Simulation summary

## cubic LuPd (110) on an orthorhombic Cu₃Al (100) substrate
r²SCAN+rVV10 results
work of separation: 2.75 J/m²
shortest distance across: 2.53 Å
contact potential: -1.38 eV